DFT results

With HSE06 on r2SCAN geometries, we obtain for an O atom (neighbours Ga at 1.89 Å (which has 4 O), Ga at 1.96 Å (5 O), Ga at 2.07 Å (5 O); 2.37 Å from the defect) at an O vacancy (charge +1; the missing O was bonded to 3 Ga; nearest metals Ga at 1.5 Å, Ga at 1.9 Å, Ga at 2.1 Å, Ga at 3.2 Å and Ga at 3.5 Å) in a-InGaO (In:Ga = 1:5) (remark: a learned potential made the glass; this form is never the stable one in HSE06) a l = 0 component of the spin population in the atom's PAW augmentation sphere of 0.008 electrons and a p component of the local spin magnetization in the PAW sphere of 0.077 electrons.

With LAK on r2SCAN geometries, we obtain for an In atom (neighbours O at 1.98, 2.08, 2.10 and 2.10 Å; nearest metal Ga at 3.16 Å; 2.65 Å from the defect) at an O vacancy (charge +1; the missing O was bonded to 2 In and 2 Ga; nearest metals In at 2.0 Å, Ga at 2.1 Å, Ga at 2.3 Å, In at 2.6 Å and Zn at 2.9 Å) in InGaZnO4 in the amorphous state (remark: a learned potential made the glass; it may ionize in a larger cell; this form is never the stable one in HSE06) a l = 0 component of the spin population in the atom's PAW augmentation sphere of 0.005 electrons, a p component of the local spin magnetization in the PAW sphere of 0.000 electrons and a spin-up minus spin-down d occupation in the atom's PAW sphere of 0.001 electrons.

With LAK on r2SCAN geometries, we obtain for an In atom (neighbours O at 2.11, 2.12, 2.13, 2.19, 2.24 and 2.31 Å; nearest metal Ga at 3.01 Å; 2.66 Å from the defect) at interstitial H (charge 0; as H on metal; nearest metals Zn at 1.7 Å, In at 2.6 Å, In at 2.7 Å, Zn at 3.0 Å and Ga at 3.0 Å) in amorphous mixed oxide of indium, gallium and zinc in the atomic proportions 3:1:2 (remark: a learned potential made the glass; the structure isn't a minimum in HSE06; this form is never the stable one in HSE06) a l = 0 component of the spin population in the atom's PAW augmentation sphere of -0.002 electrons, a p component of the local spin magnetization in the PAW sphere of -0.003 electrons and a spin-up minus spin-down d occupation in the atom's PAW sphere of -0.001 electrons.

Calculations on a Zn atom (neighbours O at 1.91, 1.92 and 1.95 Å; nearest metal Zn at 2.89 Å; 1.85 Å from the defect) at an O vacancy (charge +1; the missing O was bonded to 1 Ga and 2 Zn; nearest metals Ga at 1.7 Å, Zn at 1.9 Å, Zn at 2.0 Å, Ga at 3.1 Å and Zn at 3.2 Å) in amorphous Ga-Zn oxide (Ga:Zn = 1:5) with HSE06 on r2SCAN geometries (remark: a learned potential made the glass; this form is never the stable one in HSE06) yield a l = 0 component of the spin population in the atom's PAW augmentation sphere of 0.009 electrons, a p component of the local spin magnetization in the PAW sphere of 0.022 electrons and a spin-up minus spin-down d occupation in the atom's PAW sphere of 0.011 electrons.

Calculations on a Ga atom (neighbours O at 1.83, 1.86 and 1.86 Å; nearest metal In at 2.98 Å; 1.68 Å from the defect) at an O vacancy (charge +1; the missing O was bonded to 1 In and 2 Ga; nearest metals Ga at 1.7 Å, In at 1.8 Å, Ga at 2.8 Å, Zn at 3.3 Å and Ga at 3.4 Å) in amorphous mixed oxide of indium, gallium and zinc in the atomic proportions 1:2:1 with HSE06 on r2SCAN geometries (remark: a learned potential made the glass; this form is never the stable one in HSE06) yield a l = 0 component of the spin population in the atom's PAW augmentation sphere of 0.061 electrons, a p component of the local spin magnetization in the PAW sphere of 0.083 electrons and a spin-up minus spin-down d occupation in the atom's PAW sphere of 0.012 electrons.

Calculations on an O atom (neighbours Ga at 1.86 Å (which has 4 O), Ga at 1.98 Å (5 O), Ga at 2.04 Å (5 O), Ga at 2.28 Å (4 O); 4.73 Å from the defect) at an O vacancy (charge +1; the missing O was bonded to 2 Ga and 1 Zn; nearest metals Ga at 1.7 Å, Ga at 2.5 Å, Zn at 2.8 Å, Ga at 3.4 Å and Ga at 3.6 Å) in a-GaZnO (Ga:Zn = 5:1) with HSE06 on r2SCAN geometries (remark: a learned potential made the glass; it may ionize in a larger cell; this form is never the stable one in HSE06) yield a l = 0 component of the spin population in the atom's PAW augmentation sphere of 0.010 electrons and a p component of the local spin magnetization in the PAW sphere of 0.040 electrons.

Calculations on an O atom (neighbours Ga at 1.81 Å (which has 3 O), Zn at 1.99 Å (4 O), In at 2.11 Å (6 O); 2.96 Å from the defect) at an O vacancy (charge +1; the missing O was bonded to 1 Ga and 2 Zn; nearest metals Zn at 1.8 Å, Ga at 1.9 Å, Zn at 2.3 Å, Zn at 3.5 Å and Zn at 3.6 Å) in amorphous mixed oxide of indium, gallium and zinc in the atomic proportions 1:1:4 with HSE06 on r2SCAN geometries (remark: a learned potential made the glass; this form is never the stable one in HSE06) yield a l = 0 component of the spin population in the atom's PAW augmentation sphere of 0.007 electrons and a p component of the local spin magnetization in the PAW sphere of 0.085 electrons.

With DFT-r2SCAN, we obtain for an O atom (neighbours Zn at 1.96 Å (which has 4 O), Zn at 1.98 Å (4 O), Zn at 1.99 Å (4 O), In at 2.21 Å (4 O); 3.1 Å from the defect) at an O vacancy (charge +1; the missing O was bonded to 1 In and 3 Zn; nearest metals Zn at 2.0 Å, In at 2.0 Å, Zn at 2.3 Å, Zn at 2.4 Å and Zn at 3.6 Å) in a-InZnO (In:Zn = 1:5) (remark: a learned potential made the glass; this form is never the stable one in HSE06) a l = 0 component of the spin population in the atom's PAW augmentation sphere of 0.004 electrons and a p component of the local spin magnetization in the PAW sphere of 0.045 electrons.